Calculated properties

formula	symmetry	system	theory	remark	result
TiSi<sub>2</sub>	Fddd	C54 crystal, b axis shortest and c longest, [0-11](011) shear loading, all stresses but the applied shear relaxed	DFT-r2SCAN	-	min. Si-Si distance at max. stress (neighbors defined at zero strain) 2.55 Å; maximum Si-Si distance at maximum stress among pairs that are neighbors at zero strain 2.82 Å; shortest Ti–Si bond length at peak stress among bonds present in the unstrained crystal 2.57 Å; maximum Ti–Si bond length at peak stress (bonds as defined in the unstrained crystal) 2.83 Å
WSi<sub>2</sub>	I4/mmm	C11b structure, [100] tension at a constant hydrostatic pressure of 4 GPa, other stress components relaxed, stress and strain relative to the hydrostatic state	DFT-r2SCAN	past the first instability in r2SCAN	min. Si-Si distance at max. stress (neighbors defined at zero strain) 2.5 Å; maximum Si-Si distance at maximum stress among pairs that are neighbors at zero strain 2.73 Å; shortest W–Si bond length at peak stress among bonds present in the unstrained crystal 2.57 Å; maximum W–Si bond length at peak stress (bonds as defined in the unstrained crystal) 2.70 Å
Si	Fd-3m	ordered alloy with Sn on 1 of 32 Si sites, neutral Si31Sn cell of symmetry I-43m, in tension along [111], other stresses relaxed	DFT-r2SCAN	-	min. Si-Si distance at max. stress (neighbors defined at zero strain) 2.37 Å; maximum Si-Si distance at maximum stress among pairs that are neighbors at zero strain 2.82 Å; shortest Si–Sn bond length at peak stress among bonds present in the unstrained crystal 2.6 Å; maximum Si–Sn bond length at peak stress (bonds as defined in the unstrained crystal) 2.87 Å
SiC	P6<sub>3</sub>mc	Si_C at the (4,4) quadruple Shockley stacking fault (4SSF) on (0001), 4H stacking, Zhdanov indices ordered towards the Si face, total charge 0 e	r2SCAN (VASP)	-	d<sub>min</sub>(Si–Si) at the site nearest the fault plane 2.143 Å; off-center displacement of Si at the site closest to the fault plane 0.00 Å; shortest Si–Si neighbour distance d<sub>min</sub> at a site remote from the fault 2.146 Å; distance of the Si atom from its ideal site in the bulk-like region far from the fault 0.02 Å; relaxation volume far from the fault 15.7 Å3
MoSi2	I4/mmm	C11b structure, under a constant hydrostatic pressure of 4 GPa, in shear on (110) along [1-11], other stresses relaxed, stress and strain counted from the hydrostatic state	DFT-r2SCAN	-	min. Si-Si distance at max. stress (neighbors defined at zero strain) 2.5 Å; maximum Si-Si distance at maximum stress among pairs that are neighbors at zero strain 2.96 Å; shortest Mo–Si bond length at peak stress among bonds present in the unstrained crystal 2.52 Å; maximum Mo–Si bond length at peak stress (bonds as defined in the unstrained crystal) 2.91 Å